Computed values

crystal  symmetry  system  method  remark  result
monoclinic HfO₂  -  Ba–Cu defect pair (Ba_Hf–Cuᵢ), charge +1, spin 1, about C1 symmetry, nucleus: O with 1 Cu at 1.93 Å and 3 Hf at 2.12 to 2.19 Å, 1.93 Å from the atom with the most spin  PBEsol on HSE06 geometries  -  isotropic ¹⁷O hyperfine coupling a -14.4 MHz; axial ¹⁷O hyperfine coupling b (A∥ = a + 2b) -10.1 MHz; quadrupole coupling eQVzz/h of ¹⁷O -3.55 MHz; net spin on the atom (in its Voronoi cell) 0.120 electrons
reaction SiH3N(CH3)2* → N(CH3)2* + SiH3* on Ru/Si-terminated CsCl-type RuSi(110) precovered with 12.3 O per nm²  -  cell cross-section 0.97 nm^2  optB88-vdW//rev-vdW-DF2  the same calculation in rev-vdW-DF2 missed its lab check on clean surfaces' barriers; the surface itself rearranges; the layer rearranges into a lower form than its reference; an adsorbed state may be short-lived; it may split as it lands; counts from the reactant's rearranged layer; the top may be too high, as its layer is in a higher form than the reactant's; the search may have missed a lower arrangement of the layer; may include a further rebuilding of the surface  activation barrier from the adsorbed reactant 1.88 eV
indium gallium oxide (amorphous, 1 In per 1 Ga)  -  Ga atom (bonded to 4 O; 2.93 Å from the defect) at an O vacancy (charge +2; the missing O was bonded to 1 In and 2 Ga; nearest metals Ga at 1.8 Å, In at 1.9 Å, Ga at 2.9 Å, Ga at 3.2 Å and In at 3.7 Å)  r²SCAN  not checked against measurements; a learned potential made the glass; without the cell's charged background, about 0.2 eV higher per unit of positive charge; with the core hole its sign may differ  initial-state Ga 1s binding-energy shift (relative to its element's mean in the defect-free film) -0.09 eV; initial-state Ga 1s binding-energy shift (relative to the same atom without the defect) -0.01 eV
WC  P6̄m2, no. 187  vacancy-mediated migration of Fe, substituting for W, as a complex with a vacant W site  r²SCAN  this method missed its lab check  activation energy of diffusion at a fixed vacancy concentration 3.28 eV
Int2 (GaCl₂(H₂O)-SbH₂ + H₃PO₄, Ga–Sb cleavage, GaSb cluster model, aq.)  -  3 further explicit waters, etchant at 1 mol/L, a path on which the metal first binds the new group; at this point: with the bond whole and a new group other than water on the metal  ωB97M-V/SMD//B3LYP-D4  -  Ga-Sb Wiberg bond order (bond to the leaving group) 0.79; intrinsic atomic orbital charge on the central Ga 0.77 e; intrinsic atomic orbital charge on the leaving Sb 0.75 e
β-Si3N4(0001) with 6.0 OH and 6.0 NH per nm²  -  C atom (bonded to 3 H and C; 1.8 Å above the adsorbate-free surface's top heavy atom; one of 2 alike) of intact adsorbed GaEt3, coverage 0.67 per nm²  r2SCAN ΔSCF on r2SCAN+rVV10 geometries  not checked against measurements; the surface is metastable, as it has a lower form  core-level C 1s binding-energy shift (relative to C bonded to 3 H and C in gaseous GaEt3) -0.79 eV; initial-state part of the C 1s shift (relative to C bonded to 3 H and C in gaseous GaEt3) 0.29 eV; final-state (screening) part of the C 1s shift (relative to C bonded to 3 H and C in gaseous GaEt3) -1.08 eV
coherent Si₀.₇₅Ge₀.₂₅/Si(001) heterostructure with Si₀.₇₅Ge₀.₂₅ strained to the substrate  -  Si atom (bonded to 3 Si at 2.36 to 2.43 Å; 2.1 Å from the defect's centre; 7.5 Å into the Si from the other interface) at a Si vacancy (charge -2; 7.5 Å into the Si from the interface) in a stack  HSE06  one small model of the interface  intrinsic-atomic-orbital (IAO) charge of Si (ground state) -0.11 e
interstitial Ti in amorphous Si₂N₂O  -  mean of per-cell minimum-energy sites  DD-PBE0 on r2SCAN geometries  not checked against measurements; a learned potential made the glass; the guest binds to a flaw of the glass in some cells; this method may prefer other sites  transition level above valence band (+3/+2) 0.92 eV; transition level above valence band (+2/+1) 1.95 eV
Ge–Si bond cleavage in Ge(SiH₃)(OH)₂-SiH₃ (a cluster model of SiGe) by HF in aqueous solution  -  2 additional explicit water molecules, 1 M etchant, direct pathway without adduct formation  LC-ωPBE-D3(BJ)/SMD//B3LYP-D4  this method missed its lab check; ωB97M-V's barriers for Ge and SiGe are far above those from measured etch rates  Gibbs energy barrier at 25 °C (largest rise from the reactants or any minimum reached first) 174.0 kJ/mol; log10 of the Eyring rate per bond in s⁻¹ (25 °C, 1 mol/L of etchant) -17.7
gas-phase dissociative electron attachment e⁻ + TiF4(NCMe) → TiF3(NCMe)⁻ (rearranged) + F  -  NCMe: acetonitrile  r2SCAN-D4//ωB97X-D3(BJ)  not checked against measurements  thermochemical threshold energy at 0 K 3.52 eV
monoclinic Ga₂O₃  -  Li–H defect pair (Li_Ga–Hᵢ), charge 0, spin 1/2, on the Ga site with 4 O at a mean 1.84 Å, about C1 symmetry, nucleus: O with 3 Ga at 1.85 to 2.00 Å, 2.5 Å from the atom with the most spin  PBEsol on HSE06 geometries  -  isotropic ¹⁷O hyperfine coupling a -23.7 MHz; axial ¹⁷O hyperfine coupling b (A∥ = a + 2b) -30.0 MHz; quadrupole coupling eQVzz/h of ¹⁷O 2.50 MHz; net spin on the atom (in its Voronoi cell) 0.186 electrons
ZrN  Fm3̄m, no. 225  P interstitial, P on the N site with the host atom pushed off it, p(PH₃) = p(H₂) = 1 bar, assuming no compound formation  PBEsol on rescaled r2SCAN geometries  not checked against measurements  log10 of the solubility in P atoms per host atom (100 °C) -76.3; log10 of the solubility in P atoms per host atom (400 °C) -41.9; log10 of the solubility in P atoms per host atom (800 °C) -25.8
Pt(CH₃)₂(CO)₂ on the Si-terminated PtSi(011) surface (axes b < a < c) with a precoverage of 5.7 I per nm²  -  cell cross-section 1.58 nm^2  optB88-vdW//rev-vdW-DF2  a rough estimate, and no saddle  energy to press the molecule through the layer, relative to the gas 0.77 eV
α-cristobalite SiO2(101) with 4.9 single silanols per nm²  -  band of the Si-O stretch of OH bonded to Hf and Si (one mode per cell) at the reacting site after the step O-HfI3* + H2S → O-HfI2(SH)* + HI (earlier: HfI4 binds at O-H and loses I as HI), 1.6 nm² cell  r2SCAN+rVV10  the product may have lower forms  mean length of the stretching bonds 1.680 Å; Cartesian force constant between the bond's two atoms (along the bond) 18.0 eV/Å²
a single Sn adatom on W(110)  -  -  r2SCAN+rVV10  this method missed its lab check on barriers  hopping diffusion barrier in the easiest direction 0.485 eV
aluminum on W sites in the tetragonal WSi₂(110) / Ta-terminated WC-type TaN(0001) coincidence interface  -  solute coverage 1 atom per 0.71 nm², 4:9 coincidence cell, 0.2° rotation, TaN strained 3.1% and 2.3%  PBEsol  not checked against measurements; an idealized interface, with no sites tried inside the TaN  segregation energy from a substitutional site in bulk WSi2 (negative if bound) (most stable site) -2.05 eV
CoSi₂(111) (bare, Si-Co-Si termination)  -  O atom (bonded to Ru, and to Si of the surface; one of 4 alike) of intact adsorbed RuO4, adsorbed at an areal density of 0.91/nm²  r2SCAN+rVV10  partly dissociated, with a bond stretched by over 18%; may be in another magnetic state; at best metastable, as a reacted form is lower; a bond of the surface opens  bond length O-Ru 1.97 Å; bond length O-Si (to the surface) 1.63 Å; height above the adsorbate-free surface's top heavy atom 1.5 Å
the aqueous cleavage of the Si-C bond of Si(OH)3-CH2F (a cluster model of a low-k film, as made or after a plasma) by water  -  3 further explicit waters, in pure water, associative path  DLPNO-CCSD(T)/CBS//B3LYP-D4 plus ωB97M-V/SMD solvation  this method missed its lab check; in ωB97M-V/SMD it lies below a neighboring minimum, so is no barrier from that side  Gibbs energy of the first transition state relative to the separated reactants (Si-O forms and 2 H transfers, 25 °C) 91.2 kJ/mol
the gas-phase ligand exchange RuOF4 + SiH(CH3)3 → RuH(O)F3 + SiF(CH3)3  -  -  transition-state theory with Eckart tunneling on r2SCAN-D4//ωB97X-D3(BJ)  not checked against measurements; a lower saddle may exist  log10 of the rate constant in cm³ molecule⁻¹ s⁻¹ (100 °C, high-pressure limit) -16.6; log10 of the rate constant in cm³ molecule⁻¹ s⁻¹ (200 °C, high-pressure limit) -16.2; log10 of the rate constant in cm³ molecule⁻¹ s⁻¹ (300 °C, high-pressure limit) -15.9; log10 of the rate constant in cm³ molecule⁻¹ s⁻¹ (400 °C, high-pressure limit) -15.7
diamond-cubic Ge  Fd3̄m, no. 227  substitutional Pt, most stable geometry for each charge state  DD-r2SCAN  -  relaxation volume (charge +1, Fermi level at the valence band top) -0.4 Å³; relaxation volume (charge +1, Fermi level at the conduction band bottom) 7.4 Å³; slope of the formation energy with tensile biaxial strain in the (001) plane (charge +1, Fermi level at the valence band top, minimum over orientations) -33 meV/%; slope of the formation energy with tensile biaxial strain in the (001) plane (charge +1, Fermi level at the valence band top, maximum over orientations) 20 meV/%; slope of the formation energy with tensile strain under uniaxial stress along [110] (charge +1, Fermi level at the valence band top, minimum over orientations) -58 meV/%; slope of the formation energy with tensile strain under uniaxial stress along [110] (charge +1, Fermi level at the valence band top, maximum over orientations) 25 meV/%
VSi2  P6222  cleavage on the (10-11) plane, C40 structure, a corrugated cut whose sides interlock by 0.03 Å, with Si outermost on both sides  RPBE on rescaled r2SCAN geometries  not checked against measurements; may be of another magnetic state; this cut was chosen for its relaxed work, and a flat one may break fewer bonds  rigid work of separation (both faces together, unrelaxed) 4.35 J/m²; peak traction (in rigid separation, estimated at r2SCAN's peak opening) 32.1 GPa
BAs  F4̄3m, no. 216  under equibiaxial tensile strain in the (110) plane, relaxed along the normal  r²SCAN  -  strain normal to the plane (at 0.8% biaxial strain) -0.2 %; strain normal to the plane (at 2% biaxial strain) -0.5 %; strain normal to the plane (at 4% biaxial strain) -0.8 %; strain normal to the plane (at 6% biaxial strain) -1.0 %; strain normal to the plane (at 8% biaxial strain) -1.2 %; strain normal to the plane (at 10% biaxial strain) -1.3 %
(La, Nb)-codoped t-ZrO₂ (P42/nmc) with dopants on 6.25% and 6.25% of cation sites, respectively  -  on a (001) polar-phase template at 0% epitaxial strain, in its own energetically favored orientation, one Zr₂₈La₂Nb₂O₆₄ quasirandom configuration  PBEsol  the same calculation in r2SCAN+rVV10 missed its lab check  energy relative to the polar Pca21 film 8.0 meV per formula unit
reaction Ni(CH2CHCH2)2* → Ni(CH2CHCH2)* + CH2CHCH2* on Ni-terminated δ-Ni2Si(100) (axes b < a < c) precovered with 7.6 H per nm²  -  cell cross-section 1.05 nm^2  harmonic transition-state theory on RPBE//rev-vdW-DF2  may be too fast, as any rise to the separated fragments isn't counted  log10 of the forward rate constant in s⁻¹ (200 °C) 12.4; log10 of the forward rate constant in s⁻¹ (300 °C) 12.5; log10 of the forward rate constant in s⁻¹ (400 °C) 12.5; log10 of the reaction probability per collision from the gas (300 °C, if the layer doesn't block it) -0.4